Simulation summary

DFT-r2SCAN predicts that La3Mn4Si4 [I-43m] has an average Bader volume of La of 23.3 Å3, an average Bader volume of Mn of 13.9 Å3 and an average Bader volume of Si of 25.2 Å3.

DFT-r2SCAN predicts that K3Tl2O4 [C2/c] has a D(EF) with spin-orbit interaction of 0.19 per eV per atom.

DFT-r2SCAN predicts that RbKHgF6 [P3m1] has a calculated smallest direct gap of 1.18 eV and a calculated band gap including spin-orbit coupling of 1.05 eV.

r2SCAN+rVV10 gives Tl6MnNbS8 [P-43m] a dNN(Mn–S) of 2.11 Å, a dNN(Nb–S) of 2.28 Å and a dNN(Tl–S) of 3.09 Å.

DFT-r2SCAN predicts that K8(H6TeO6)(P8O24)·2H2O [P-1] has an electron effective mass m* of 3.10 m_0.

r2SCAN+rVV10 predicts that Na2ICl [R-3m] has a dNN(Na–Cl) of 2.88 Å and a dNN(Na–I) of 3.13 Å.

r2SCAN shifted to the HSE06 gap predicts that Mg2CrV3S8 [R-3m] has a n(0) of 2.70, a high-frequency dielectric constant of 7.28, a real part of the complex refractive index at 589 nm of 3.13, a long-wavelength refractive-index anisotropy of 0.231, a birefringence (λ = 589 nm) of 0.474 and a threshold energy for direct absorption of 1 per micrometer of 1.91 eV.

DFT-r2SCAN predicts that Sr2ScPt7P3 [I-4m2] has an average Bader volume of Sr of 15.9 Å3, an average Bader volume of Sc of 9.4 Å3, an average Bader volume of Pt of 20.4 Å3 and an average Bader volume of P of 15.4 Å3.

DFT-r2SCAN gives YIn [Pnma] an unscreened plasma frequency of 2.61 eV, a root mean square (RMS) electron velocity on the Fermi surface of 3.65 ×10⁵ m/s, a product of electrical resistivity ρ and carrier mean free path λ of 28.2 ×10⁻¹⁶ Ω m², a lowest plasma frequency ωp of 2.39 eV, an ωp,max of 2.87 eV and a resistivity–mean free path product along the best axis of 22.7 ×10⁻¹⁶ Ω m².

DFT-r2SCAN predicts that PdV3S6 [P-1] has a single-crystal elastic constant C24 of -16.0 GPa, a single-crystal elastic constant C25 of -8.9 GPa, a single-crystal elastic constant C26 of -4.2 GPa, a single-crystal elastic constant C34 of -10.7 GPa, a single-crystal elastic constant C35 of -9.8 GPa and a single-crystal elastic constant C36 of -0.3 GPa.

DFT-r2SCAN predicts that Ti3NiBi [P2_1/m] has an atomic volume of 18.0 Å³/atom.

DFT-r2SCAN predicts that BaFe3Ge2 [P63/mmc] has a bandwidth of hyperbolic dispersion of 0.00 eV and a mean imaginary part of the interband dielectric function from 800 to 2500 nm of 31.

DFT-r2SCAN predicts that Sr2PdAgIn4 [Amm2] has a single-crystal elastic constant C44 of 19.5 GPa, a single-crystal elastic constant C55 of 19.3 GPa and a single-crystal elastic constant C66 of 45.2 GPa.

DFT-r2SCAN gives Zr5Sb3 [P63/mcm] an average partial charge on zirconium by Bader partitioning of 1.05 e and an average partial charge on antimony by Bader partitioning of -1.75 e.

DFT-r2SCAN predicts that zinc thioaluminate [I-42m] has an average Bader volume of Zn of 13.0 Å3, an average Bader volume of Al of 5.3 Å3 and an average Bader volume of S of 30.3 Å3.

r2SCAN+rVV10 predicts that Rb2NiMnS4 [Fddd] has an unscreened plasma frequency of 1.81 eV, a root mean square (RMS) electron velocity on the Fermi surface of 2.93 ×10⁵ m/s, a product of electrical resistivity ρ and carrier mean free path λ of 49.2 ×10⁻¹⁶ Ω m², a lowest plasma frequency ωp of 0.14 eV, an ωp,max of 3.06 eV and a resistivity–mean free path product along the best axis of 18.1 ×10⁻¹⁶ Ω m².

r2SCAN+rVV10 predicts that RbH2SeI [Pmma] has an average partial charge on rubidium by Bader partitioning of 0.84 e, an average partial charge on hydrogen by Bader partitioning of -0.05 e, an average partial charge on selenium by Bader partitioning of 0.00 e and an average partial charge on iodine by Bader partitioning of -0.73 e.

DFT-r2SCAN gives LiLa2HfS5 [Cmc21] a formation enthalpy of -2.12 eV/atom.

DFT-HSE06 gives La3SbPN [P21/m] a calculated smallest direct gap of 0.15 eV, a calculated band gap including spin-orbit coupling of 0.07 eV and a calculated minimum direct band gap with spin-orbit coupling of 0.10 eV.

r2SCAN+rVV10 predicts that C13H17ClN4O [P-1] has a me* at 9° from the (010) plane normal of 6.2 m_0 and a me* at 8° from a of 13 m_0.

DFT-r2SCAN predicts that Pd7Zn [I4/mmm] has a colour parameter L* of 85, a CIELAB a* of 1, a yellowness (b*) of 3 and a C* (CIELAB color) of 3.

DFT-r2SCAN predicts that MnCo2GaN [P4/mmm] has a Ga 4p orbital occupancy per atom of 2.5, a normalized first moment of the occupied Ga 4p projected density of states about EF of -3.93 eV, a N 2p orbital occupancy per atom of 4.3 and a normalized first moment of the occupied N 2p projected density of states about EF of -6.92 eV.

r2SCAN shifted to the HSE06 gap gives RbLiHfF6 [P-31c] a threshold energy for direct absorption of 1 per micrometer of 9.66 eV, a calculated absorption edge offset above Eg of 0.15 eV, a threshold energy for direct absorption of 10 per micrometer of 10.07 eV, an α at 589 nm (direct transitions only) of 0.00 per μm and a theoretical maximum power conversion efficiency of a 0.5 μm thick solar cell from direct absorption of 0.0 %.

DFT-r2SCAN predicts that Sr2CaPd4Zn3 [P-4m2] has an interband contribution to ε2 at 0.5 eV of 65, an interband contribution to ε2 at 0.75 eV of 62, an interband contribution to ε2 at 1 eV of 29, an interband contribution to ε2 at 1.25 eV of 19, an interband contribution to ε2 at 1.5 eV of 20 and an interband contribution to ε2 at 2 eV of 11.